DFT results

bare TiN(100), reaction Ru(chd)(CO)3 → Ru(chd)(CO)2* + CO* (Ru(chd)(CO)3 = tricarbonyl(1,3-cyclohexadiene)ruthenium) at a full inhibitor layer of acetylacetone (enol) (bound by Hacac → C5H7O2* + ½ H2; 3.4 per nm²), 1.78 nm² cell, gas at 10 Pa by transition-state theory on optB88-vdW//r2SCAN+rVV10 (remark: not checked against measurements; from a constrained structure, not a true saddle; its electronic state is in doubt; with estimated vibrations) -> k$_{B}$ T² d ln k/dT for the reaction from the adsorbed state at 250 °C 3.28 eV, log10 of the rate constant from the adsorbed state in s⁻¹ at 250 °C -20.3
bare W(110), reaction HfCp(OMe)3 → C8H13HfO3* + H* (by C-H scission; HfCp(OMe)3 = (cyclopentadienyl)trimethoxohafnium) at a full inhibitor layer of acetic acid (bound by AcOH → C2H3O2* + ½ H2; 7.4 per nm²), 1.48 nm² cell, gas at 10 Pa by transition-state theory on r2SCAN+rVV10 (remark: not checked against measurements; the inhibitors move aside, over an unknown barrier; with estimated vibrations) -> k$_{B}$ T² d ln k/dT for the reaction from the adsorbed state at 250 °C 2.61 eV, log₁₀ of the Arrhenius prefactor for the surface reaction starting from the adsorbed state, in s⁻¹, at 250 °C 7.1, log10 of the rate constant from the adsorbed state in s⁻¹ at 250 °C -18.0, common logarithm of the rate coefficient for the reverse process (per second) at 250 °C 9.0, decadic logarithm of the reaction probability per incident molecule at 250 °C -31.9
amorphous Si$_{3}$N$_{4}$, surface groups: 4.3 NH$_{2}$/nm² + 4.3 NH/nm², reaction Ru(tmm)(CO)3 → Ru(tmm)(CO)2* + CO (Ru(tmm)(CO)3 = tricarbonyl(trimethylenemethane)ruthenium) at a full inhibitor layer of butanal (bound by butanal → C4H8O*; 0.9 per nm²), in-plane cell area 1.16 nm², pressure of the gas 10 Pa by transition-state theory on HSE06-D3(BJ)//r2SCAN+rVV10 (remark: not checked against measurements; an unconfirmed saddle; its edge-sharing tetrahedra may be unusually reactive; one patch of a glass that a learned potential made; the slab has a lower form; with estimated vibrations) -> k$_{B}$ T² d ln k/dT for the reaction from the adsorbed state at 250 °C 1.72 eV, log10 of the rate constant from the adsorbed state in s⁻¹ at 250 °C -3.0, common logarithm of the rate coefficient for the reverse process (per second) at 250 °C 2.2, decadic logarithm of the reaction probability per incident molecule at 250 °C -13.8
amorphous SiO$_{2}$ with 4.1 OH per 100 Å² of surface, reaction O-H* + Hf(OtBu)4 → O-Hf(OtBu)3* + tBuOH (Hf(OtBu)4 = tetrakis(tert-butoxo)hafnium) at a full inhibitor layer of acetic acid (bound by AcOH + OH* → C2H3O2* + H2O; 3.4 per nm²), less one molecule per cell,, in-plane cell area 1.45 nm², pressure of the gas 10 Pa by transition-state theory on HSE06-D3(BJ)//r2SCAN+rVV10 (remark: not checked against measurements; an unconfirmed saddle; one patch of a glass that a learned potential made; the slab has a lower form; with estimated vibrations) -> k$_{B}$ T² d ln k/dT for the reaction from the adsorbed state at 250 °C 0.36 eV, log10 of the rate constant from the adsorbed state in s⁻¹ at 250 °C 9.6, common logarithm of the rate coefficient for the reverse process (per second) at 250 °C 7.9, decadic logarithm of the reaction probability per incident molecule at 250 °C -3.4
bare (111) face of copper, reaction [C6H6N]* + HfCp(NMe2)3 → NMe2* + [C6H6N]Hf(C5H5)(NMe2)2 (HfCp(NMe2)3 = (cyclopentadienyl)tris(dimethylamido)hafnium) at a full inhibitor layer of aniline (bound by aniline → C6H6N* + ½ H2; 5.4 per nm²), in-plane cell area 1.48 nm², pressure of the gas 10 Pa by transition-state theory on optB88-vdW//r2SCAN+rVV10 (remark: not checked against measurements; a surface atom is drawn up, over an unknown barrier; an inhibitor lifts off the surface, over an unknown barrier; from a constrained structure, not a true saddle; with estimated vibrations) -> k$_{B}$ T² d ln k/dT for the reaction from the adsorbed state at 250 °C 2.46 eV, log10 of the rate constant from the adsorbed state in s⁻¹ at 250 °C -10.9, decadic logarithm of the reaction probability per incident molecule at 250 °C -23.5
amorphous HfO2 with 6.7 OH per nm², reaction [C4H9S]* + HfCp2Me2 → Me* + [C4H9S]Hf(C5H5)2Me (HfCp2Me2 = bis(cyclopentadienyl)dimethylhafnium) at a full inhibitor layer of butanethiol (bound by BuSH + OH* → C4H9S* + H2O; 3.3 per nm²), 1.19 nm² cell, gas at 10 Pa by transition-state theory on optB88-vdW//r2SCAN+rVV10 (remark: not checked against measurements; an unconfirmed saddle; one patch of a glass that a learned potential made; with estimated vibrations) -> k$_{B}$ T² d ln k/dT for the reaction from the adsorbed state at 250 °C 1.26 eV, log10 of the rate constant from the adsorbed state in s⁻¹ at 250 °C -1.0, common logarithm of the rate coefficient for the reverse process (per second) at 250 °C 10.8, decadic logarithm of the reaction probability per incident molecule at 250 °C -11.0
bare (0001) face of ruthenium, reaction Ru(chd)(CO)3 → Ru(chd)(CO)2* + CO* (Ru(chd)(CO)3 = tricarbonyl(1,3-cyclohexadiene)ruthenium) at a full inhibitor layer of bis(dimethylamino)dimethylsilane (bound by SiMe2(NMe2)2 → SiC6H17N2* + ½ H2; 1.9 per nm²), less one molecule per cell,, in-plane cell area 1.57 nm², pressure of the gas 10 Pa by transition-state theory on optB88-vdW//r2SCAN+rVV10 (remark: not checked against measurements; an unconfirmed saddle; with estimated vibrations) -> k$_{B}$ T² d ln k/dT for the reaction from the adsorbed state at 250 °C 0.06 eV, log10 of the rate constant from the adsorbed state in s⁻¹ at 250 °C 12.5, common logarithm of the rate coefficient for the reverse process (per second) at 250 °C 9.1, log10(forward TOF / s⁻¹) at 250 °C, without the back reaction 4.2
amorphous Al$_{2}$O$_{3}$ with 7.2 OH per 100 Å² of surface, reaction O-H* + GeCl4 → O-GeCl3* + HCl, in-plane cell area 1.11 nm², pressure of the gas 10 Pa by transition-state theory on optB88-vdW//r2SCAN+rVV10 (remark: r2SCAN+rVV10 missed its lab check on sticking probabilities; includes a surface proton's move; one patch of a glass that a learned potential made; the slab has a lower form) -> k$_{B}$ T² d ln k/dT for the reaction from the adsorbed state at 250 °C 0.16 eV, log10 of the rate constant from the adsorbed state in s⁻¹ at 250 °C 10.9
Cu$_{2}$O(100) slab with 5.6 bridge-bonded OH per nm² (native Cu oxide model), reaction Ru(EtCp)2 → C14H17Ru* + H* (by C-H scission, and then H2O leaves to the gas, taking the surface's OH with it; Ru(EtCp)2 = bis(ethylcyclopentadienyl)ruthenium), in-plane cell area 1.43 nm², pressure of the gas 10 Pa by transition-state theory on optB88-vdW//r2SCAN+rVV10 (remark: r2SCAN+rVV10 missed its lab check on sticking probabilities) -> k$_{B}$ T² d ln k/dT for the reaction from the adsorbed state at 250 °C 1.52 eV, log10 of the rate constant from the adsorbed state in s⁻¹ at 250 °C -1.2, common logarithm of the rate coefficient for the reverse process (per second) at 250 °C 0.9, decadic logarithm of the reaction probability per incident molecule at 250 °C -8.6
clean C54-TiSi$_{2}$(001), reaction MoO2Br2 → MoO2* + Br* + Br* (in which further bonds part too), in-plane cell area 1.57 nm², pressure of the gas 10 Pa by transition-state theory on optB88-vdW//r2SCAN+rVV10 (remark: r2SCAN+rVV10 missed its lab check on sticking probabilities; a lower path may exist; includes a rearrangement of the surface; its electronic state is in doubt; other bonds change too; the slab has a lower form) -> k$_{B}$ T² d ln k/dT for the reaction from the adsorbed state at 250 °C 0.13 eV, log10 of the rate constant from the adsorbed state in s⁻¹ at 250 °C 12.1
(0001)-oriented 4H-SiC whose topmost Si atoms each carry one OH, reaction O-H* + MoO2Cl2 → O-MoO2Cl* + HCl, in-plane cell area 0.98 nm², pressure of the gas 10 Pa by transition-state theory on r2SCAN+rVV10 (remark: this method missed its lab check on sticking probabilities; a higher saddle may lie on the way; a lower path may exist; on the hexagonally stacked one of this polytype's two terraces) -> k$_{B}$ T² d ln k/dT for the reaction from the adsorbed state at 250 °C 0.57 eV, log₁₀ of the Arrhenius prefactor for the surface reaction starting from the adsorbed state, in s⁻¹, at 250 °C 10.3, log10 of the rate constant from the adsorbed state in s⁻¹ at 250 °C 4.8, common logarithm of the rate coefficient for the reverse process (per second) at 250 °C 1.8, decadic logarithm of the reaction probability per incident molecule at 250 °C -8.4
amorphous RuO$_{2}$ film on Ru(0001) bearing 3.8 OH/nm² (model of the native oxide on Ru), reaction MoCl5 → MoCl4* + Cl* at a full inhibitor layer of (dimethylamino)trimethylsilane (bound by SiMe3(NMe2) + H* → SiC3H9* + C2H7N; 2.5 per nm²), in-plane cell area 1.57 nm², pressure of the gas 10 Pa by transition-state theory on r2SCAN+rVV10 (remark: not checked against measurements; one patch of a glass that a learned potential made; the top may be a constrained point on the way into the layer; with estimated vibrations) -> k$_{B}$ T² d ln k/dT for the reaction from the adsorbed state at 400 °C 0.73 eV, log₁₀ of the Arrhenius prefactor for the surface reaction starting from the adsorbed state, in s⁻¹, at 400 °C 11.0, log10 of the rate constant from the adsorbed state in s⁻¹ at 400 °C 5.6, common logarithm of the rate coefficient for the reverse process (per second) at 400 °C 8.0, log10(forward TOF / s⁻¹) at 400 °C, without the back reaction -2.9
amorphous WO3 with 4.1 OH per nm² (a model of tungsten's native oxide), reaction O-H* + Ru(EtCp)2 → O-Ru(EtCp)* + EtCpH (Ru(EtCp)2 = bis(ethylcyclopentadienyl)ruthenium) at a full inhibitor layer of bis(dimethylamino)dimethylsilane (bound by SiMe2(NMe2)2 + 2 H* → SiC4H13N* + C2H7N; 2.0 per nm²), less one molecule per cell,, 1.46 nm² cell, gas at 10 Pa by transition-state theory on r2SCAN+rVV10 (remark: not checked against measurements; from a constrained structure, not a true saddle; one patch of a glass that a learned potential made; with estimated vibrations) -> k$_{B}$ T² d ln k/dT for the reaction from the adsorbed state at 250 °C 1.86 eV, log₁₀ of the Arrhenius prefactor for the surface reaction starting from the adsorbed state, in s⁻¹, at 250 °C 13.2, log10 of the rate constant from the adsorbed state in s⁻¹ at 250 °C -4.7, common logarithm of the rate coefficient for the reverse process (per second) at 250 °C 12.7, decadic logarithm of the reaction probability per incident molecule at 250 °C -13.5
Si(100)-(2×1) with H-Si-Si-H surface dimers (one H per dimer atom), reaction Si-H* + HfCpCl3 → Si-Cl* + HfH(C5H5)Cl2 (HfCpCl3 = trichloro(cyclopentadienyl)hafnium), in-plane cell area 1.18 nm², pressure of the gas 10 Pa by transition-state theory on rev-vdW-DF2//r2SCAN+rVV10 (remark: this method missed its lab check on sticking probabilities) -> k$_{B}$ T² d ln k/dT for the reaction from the adsorbed state at 250 °C 1.11 eV, log10 of the rate constant from the adsorbed state in s⁻¹ at 250 °C 1.2, common logarithm of the rate coefficient for the reverse process (per second) at 250 °C 10.0, decadic logarithm of the reaction probability per incident molecule at 250 °C -13.0